compound & symmetry & case & theory & remark & result \\
\hline
NdPt3 & Pm-3m & (111) surface, 4.7 Å film & DFT (LDA) & doubtful & density of states within about 0.2 eV of the Fermi level 4.004 states/eV per atom; spin polarisation near the Fermi level 78.12 % \\
delafossite PtCoO$_2$(11-20) & - & 5.6 Å slab & PBE+U & - & density of states within about 0.2 eV of the Fermi level 0.329 states/eV per atom \\
orthorhombic intermetallic Mo$_2$Pt$_3$Pd & Pmm2, #25 & - & DFT-PBEsol & - & density of states within about 0.2 eV of the Fermi level 0.611 states/eV per atom \\
ScVB2 & P21/m & (010) surface, 6.1 Å film & DFT-PBE & - & density of states within about 0.2 eV of the Fermi level 0.708 states/eV per atom \\
monoclinic NbSnS$_4$ (niobium tin sulfide) & P2/m, #10 & two-dimensional (2D) nanosheet, 1-layer slab & optB88-vdW & - & density of states within about 0.2 eV of the Fermi level 0.473 states/eV per atom \\
monoclinic ZrTaS$_2$Se$_2$ & Pm, #6 & two-dimensional (2D) nanosheet, 1-layer slab & rev-vdW-DF2 & doubtful & density of states within about 0.2 eV of the Fermi level 0.407 states/eV per atom \\
Ta2CAl & R-3m & (11-20) surface, 7.7 Å film & MS2 & - & density of states within about 0.2 eV of the Fermi level 0.567 states/eV per atom \\
rock-salt ScN & - & - & DFT-PBE & - & density of states within about 0.2 eV of the Fermi level 0.021 states/eV per atom \\